First-principles data

PBEsol on HSE06 geometries predicts that a Zn substitutional complexed with Ni at an interstitial site in Si (charge 0, spin 1, about C3v symmetry) (remark: the ground state is unsure) has a sum of Ni atomic spin populations of 0.46 electrons, a sum of Si atomic spin populations of 1.38 electrons and a sum of Zn atomic spin populations of 0.16 electrons.

RPBE//rev-vdW-DF2 gives the surface step dmap* + H$_2$O$_2$* → Hdmap* + OOH* over the (111) facet of Ni (Hdmap: 1-dimethylamino-2-propanol, dmap: 1-dimethylamino-2-propoxide) (remark: close to its periodic image, so may depend on the cell's size; no saddle was found on the path; a reactant or product has no intact minimum; further bonds break past the saddle) a peak energy of the proposed reaction pathway with respect to the separately adsorbed reactants of 0.39 eV.